Compound; Space group; System; Method; Remark; Result
PtNiCu2Al6; Cm; -; r2SCAN; -; shortest interatomic distance 2.408 angstrom
Ba2SrB2O6; C2/m; neutral Cu_{i} defect, 33-atom cell, from the pure elements; MACE-MPA-0 (machine-learned potential); -; ΔEf 2.76 eV
ScIrGa; P-62m; (10-10) surface, 6.1 Å film; r2SCAN; -; near-Fermi-level density of states (DOS, window half-width ≈ 0.2 eV) 0.577 states/eV per atom
Ir3Zn2Ga; Cmmm; -; OFR2; doubtful: it includes the strain energy of another functional's geometry; E_form -0.29 eV per atom